Simulation summary

PBE gives tetragonal CoNiSi4(101) surface [P4/mmm, #123] (9.3 Å slab) a DOS within ~0.2 eV of EF of 0.231 states/eV per atom.

PBEsol gives monoclinic Pt2NiTe3(100) surface [C2/m, #12] (8.3 Å slab) a DOS within ~0.2 eV of EF of 0.549 states/eV per atom.

revPBE predicts that the (010) surface of Pt2GeSi [P21/m] (5.5 Å film) has a DOS within ~0.2 eV of EF of 0.447 states/eV per atom.

PBEsol gives the (010) surface of PtPdGe2 [Pmn21] (5.7 Å film) a DOS within ~0.2 eV of EF of 0.522 states/eV per atom.

PBEsol predicts that pyrite CuS2(001) surface (11.4 Å slab) has a DOS within ~0.2 eV of EF of 0.492 states/eV per atom.

PBE predicts that FeB-type TiSi(100) surface (6.5 Å slab) (remark: doubtful) has a DOS within ~0.2 eV of EF of 0.592 states/eV per atom.

revPBE gives orthorhombic HfIrSi2(100) surface [Pmn2_1, #31] (4.0 Å slab) a DOS within ~0.2 eV of EF of 0.604 states/eV per atom.

r2SCAN gives cubic TiC a DOS within ~0.2 eV of EF of 0.129 states/eV per atom.

rev-vdW-DF2 gives rhombohedral CoAl(10-10) surface [R-3m, #166] (6.2 Å slab) a DOS within ~0.2 eV of EF of 1.006 states/eV per atom, a spin polarisation near the Fermi level of -29.30 % and a largest local spin magnetic moment μ_spin of 0.887 μB.

LDA predicts that tetragonal Mn2Sb [P4/nmm, #129] (remark: not the ground state) has a DOS within ~0.2 eV of EF of 1.234 states/eV per atom, a spin polarisation near the Fermi level of 6.97 % and a largest local spin magnetic moment μ_spin of 2.830 μB. Experimentally, Mn2Sb (P4/nmm) has an ordered moment of 2.1 μB (for Mn, site I, neutron diffraction).

LDA gives half-Heusler MgCuSn(110) surface (8.7 Å slab) (remark: doubtful) a DOS within ~0.2 eV of EF of 0.553 states/eV per atom.

optB86b-vdW predicts that a 2D sheet of tetragonal NiSe [P4/nmm, #129] (N = 4 layers) has a DOS within ~0.2 eV of EF of 1.157 states/eV per atom.

PBEsol gives rhombohedral Al2NP(11-20) surface [R-3m, #166] (4.7 Å slab) a DOS within ~0.2 eV of EF of 0.316 states/eV per atom.

LDA predicts that a 2D sheet of trigonal TiSSe [P3m1, #156] (N = 2 layers) has a DOS within ~0.2 eV of EF of 0.257 states/eV per atom.

LDA gives Ru [Fm-3m] a DOS within ~0.2 eV of EF of 1.029 states/eV per atom and an avg. Fermi velocity vF of 7.135 10⁵ m/s.

PBEsol predicts that tetragonal WGeSi(100) surface [I4mm, #107] (4.9 Å slab) has a DOS within ~0.2 eV of EF of 0.480 states/eV per atom.

LDA gives hexagonal VMoN2(11-20) surface [P-6m2, #187] (7.1 Å slab) a DOS within ~0.2 eV of EF of 0.612 states/eV per atom.

PBE+D3(BJ) gives the (100) surface of CuSe2 [Pnnm] (7.5 Å film) a DOS within ~0.2 eV of EF of 0.601 states/eV per atom.

LDA gives the (001) surface of Sc2AlAs3 [Immm] (5.7 Å film) a DOS within ~0.2 eV of EF of 0.554 states/eV per atom.

PBE gives the (110) surface of B2 CoFe [Pm-3m] (8.0 Å film) a DOS within ~0.2 eV of EF of 0.617 states/eV per atom, a spin polarisation near the Fermi level of -57.73 % and a largest local spin magnetic moment μ_spin of 2.894 μB.

PBEsol gives monoclinic AuCu3Sn4 [C2/m, #12] a DOS within ~0.2 eV of EF of 0.316 states/eV per atom.

PBE predicts that h-TiAl2(100) surface (5.9 Å slab) has a DOS within ~0.2 eV of EF of 0.683 states/eV per atom.

PBE+D3(BJ) predicts that cubic MgCd3(111) surface [Pm-3m, #221] (10.3 Å slab) has a DOS within ~0.2 eV of EF of 0.445 states/eV per atom.

PW91 predicts that tetragonal HfTiC2 [P4/mmm, #123] has a DOS within ~0.2 eV of EF of 0.149 states/eV per atom.

PBEsol gives orthorhombic TaNb2C3(001) surface [Immm, #71] (19.0 Å slab) a DOS within ~0.2 eV of EF of 0.385 states/eV per atom.

r2SCAN gives hexagonal Fe3Sn(0001) surface [P6_3/mmc, #194] (6.4 Å slab) (remark: doubtful) a DOS within ~0.2 eV of EF of 0.835 states/eV per atom and a spin polarisation near the Fermi level of -59.73 %.

PBEsol gives orthorhombic TaNb3N4 [Imm2, #44] a DOS within ~0.2 eV of EF of 0.198 states/eV per atom.

PBEsol predicts that rock salt HfN(001) surface (4.5 Å slab) has a DOS within ~0.2 eV of EF of 0.474 states/eV per atom.

PBE gives a slab model of the (110) surface of FeAl (thickness of about 8 Å, with substitution of the outermost Al by Ti) (remark: doubtful) a DOS within ~0.2 eV of EF of 1.075 states/eV per atom.

LDA predicts that tetragonal TaNbWC3(110) surface [I4mm, #107] (4.4 Å slab) has a DOS within ~0.2 eV of EF of 0.419 states/eV per atom.

PBEsol gives a slab model of the (100) surface of BaIn4 (thickness of about 7 Å, with substitution of the outermost In by Al) (remark: doubtful) a DOS within ~0.2 eV of EF of 0.808 states/eV per atom.

r2SCAN gives a slab model of the (11-20) surface of HfB2 (thickness of about 8 Å, with substitution of the outermost Hf by Lu) a DOS within ~0.2 eV of EF of 0.308 states/eV per atom.